Simulation summary

- a-InGaZnO4 at a low density of 5.53 g/cm³, O atom (bonded to 3 In; 3.25 Å from the defect) at interstitial H (charge -1; as a hydroxyl; nearest metals Ga at 2.4 Å, Zn at 2.5 Å, In at 3.1 Å, Ga at 3.4 Å and Zn at 3.6 Å): DFT (r2SCAN) (remark: such values missed their lab check; a learned potential made the glass; metals trap two of the electrons, and in HSE06 such forms are almost never as stable as charge +1; includes a lasting rearrangement of the glass; the sign means little, as η is near 1) electric quadrupole coupling constant C_Q of the O-17 nucleus 3.40 MHz, electric field gradient asymmetry parameter 0.98